Computed values

When PtAgNi<sub>2</sub>Al<sub>4</sub> (Amm2, #38) is calculated with MACE-MPA-0 (machine-learned potential), the lowest optical phonon at the zone centre (negative if imaginary) is 65.26 cm⁻¹.

We ran MACE-MPA-0 (machine-learned potential) on Mg2Ta2O7 (Fd-3m) and found that its lowest optical phonon at the zone centre (negative if imaginary) is -119.5 cm⁻¹.

When Y3TiAl2O9 (P-3m1) is calculated with MACE-MPA-0 (machine-learned potential), the lowest optical phonon at the zone centre (negative if imaginary) is -210.7 cm⁻¹.

We ran PET-OMat-S (machine-learned potential) on TiTaAl6 (C2/m) and found that its lowest optical phonon at the zone centre (negative if imaginary) is 144.6 cm⁻¹.

When Sc<sub>6</sub>Ni<sub>2</sub>Ga<sub>3</sub>Sn (I4mm, #107) is calculated with MACE-MPA-0 (machine-learned potential), the lowest optical phonon at the zone centre (negative if imaginary) is 15.21 cm⁻¹.

We ran hybrid DFT (HSE06) on Pb<sub>6</sub>SiGeO<sub>2</sub> (P4/mmm, #123) and found that its lowest optical phonon at the zone centre (negative if imaginary) is -86.12 cm⁻¹.

We ran PET-OMat-S (machine-learned potential) on ScTaMoIr (F-43m, #216) and found that its lowest optical phonon at the zone centre (negative if imaginary) is 136.9 cm⁻¹.

We ran DFT (PBEsol) on Ti2Nb5 (C2/m) and found that its lowest optical phonon at the zone centre (negative if imaginary) is 79.16 cm⁻¹.

When TaWTi<sub>2</sub>C<sub>4</sub> (C2/m, #12) is calculated with DFT (PBEsol), the lowest optical phonon at the zone centre (negative if imaginary) is 132.6 cm⁻¹.

When LaPtPb2Si (I4mm) is calculated with hybrid DFT (HSE06), the lowest optical phonon at the zone centre (negative if imaginary) is 48.78 cm⁻¹.

We ran SevenNet-0 (machine-learned potential) on Na<sub>2</sub>Ge<sub>4</sub>O<sub>9</sub> (Pca2<sub>1</sub>, #29) and found that its lowest optical phonon at the zone centre (negative if imaginary) is 36.57 cm⁻¹.

When CS<sub>14</sub> (R-3m, #166) (at a pressure of 4.5 GPa) is calculated with rVV10, the lowest optical phonon at the zone centre (negative if imaginary) is 38.41 cm⁻¹.

We ran MACE-MPA-0 (machine-learned potential) on AlGa (R-3m, #166) (-1.5% biaxial strain parallel to (0001)) and found that its lowest optical phonon at the zone centre (negative if imaginary) is 75.74 cm⁻¹.

We ran r2SCAN+D3(BJ) on C16H10O4S10 (P-1) (at 2 GPa) and found that its lowest optical phonon at the zone centre (negative if imaginary) is 38.43 cm⁻¹.

We ran PET-OMAD-S (machine-learned potential) on La5Ag4Sn (P4/mmm) (remark: doubtful: it relaxed to a cell whose proportions differ from the given one's by over 8%) and found that its lowest optical phonon at the zone centre (negative if imaginary) is 26.59 cm⁻¹.

When La2NiCu (Fm-3m) is calculated with SevenNet-0 (machine-learned potential), the lowest optical phonon at the zone centre (negative if imaginary) is 20.90 cm⁻¹.

We ran DFT (r2SCAN) on In<sub>2</sub>Sn (Fm-3m, #225) (remark: doubtful: differences from other cells or methods may come from unequal k-meshes, smearings or other settings) and found that its lowest optical phonon at the zone centre (negative if imaginary) is 88.84 cm⁻¹.

We ran DFT (PBEsol) on Y3FeIn5 (P-62m) (remark: not the ground state) and found that its lowest optical phonon at the zone centre (negative if imaginary) is 71.74 cm⁻¹.

We ran hybrid DFT (HSE06) on Mg<sub>4</sub>IrCu<sub>3</sub> (P4/mmm, #123) and found that its lowest optical phonon at the zone centre (negative if imaginary) is 32.86 cm⁻¹.

We ran MACE-MPA-0+D3(BJ) (machine-learned potential) on C<sub>3</sub>H<sub>3</sub>BrN<sub>2</sub>O<sub>3</sub> (P2<sub>1</sub>/m, #11) and found that its lowest optical phonon at the zone centre (negative if imaginary) is -33.06 cm⁻¹.

We ran SevenNet-0 (machine-learned potential) on LaZnSi<sub>2</sub> (P2<sub>1</sub>/m, #11) and found that its lowest optical phonon at the zone centre (negative if imaginary) is -41.64 cm⁻¹.

When CsAlTe<sub>2</sub> (C2/c, #15) is calculated with SevenNet-l3i5 (machine-learned potential), the lowest optical phonon at the zone centre (negative if imaginary) is 26.04 cm⁻¹.

When NaLiZnTe<sub>2</sub> (P3m1, #156) is calculated with SevenNet-0+D3(BJ) (machine-learned potential), the lowest optical phonon at the zone centre (negative if imaginary) is 45.53 cm⁻¹.

When Ba<sub>2</sub>Au<sub>2</sub>AsSb (P-6m2, #187) is calculated with MACE-MPA-0 (machine-learned potential), the lowest optical phonon at the zone centre (negative if imaginary) is 47.95 cm⁻¹.

We ran DFT (PBEsol) on ZrAlNi<sub>6</sub> (P4/mmm, #123) and found that its lowest optical phonon at the zone centre (negative if imaginary) is 137.6 cm⁻¹.

When ReCo3 (P63/mmc) is calculated with DFT (PBEsol), the lowest optical phonon at the zone centre (negative if imaginary) is 121.1 cm⁻¹.

When FeCo<sub>4</sub>Pt<sub>6</sub>Rh (Pmm2, #25) is calculated with SevenNet-l3i5 (machine-learned potential), the lowest optical phonon at the zone centre (negative if imaginary) is -45.22 cm⁻¹.

We ran PET-MAD-S 1.6 (machine-learned potential) on In<sub>8</sub>Sb<sub>2</sub>AsP<sub>3</sub> (Pm, #6) and found that its lowest optical phonon at the zone centre (negative if imaginary) is 33.31 cm⁻¹.

We ran PET-MAD-S 1.6+D3(BJ) (machine-learned potential) on SrCuSBr (P4/nmm, #129) and found that its lowest optical phonon at the zone centre (negative if imaginary) is 37.44 cm⁻¹.

When Co2NiCuAl4 (Amm2) is calculated with DFT (PBEsol), the lowest optical phonon at the zone centre (negative if imaginary) is 95.60 cm⁻¹.

When Ba<sub>2</sub>PBr (R-3m, #166) is calculated with SevenNet-l3i5 (machine-learned potential), the lowest optical phonon at the zone centre (negative if imaginary) is 58.02 cm⁻¹.

We ran DFT-LDA on Fe<sub>2</sub>Al<sub>3</sub> (P-3m1, #164) (remark: not the ground state; doubtful) and found that its lowest optical phonon at the zone centre (negative if imaginary) is 145.0 cm⁻¹.